Ti$_4$Pt$_3$NiGe$_4$ (space group R3m, no. 160); PBEsol (remark: without LO-TO splitting); maximum zone-center phonon frequency (no LO-TO splitting) 306 1/cm
GeSi7 (space group Cm), on the lattice of SnSi7; r2SCAN; nearest-neighbor distance averaged over all atoms 2.405 Å; avg. NN distance at the Ge site (4 neighbors) 2.442 Å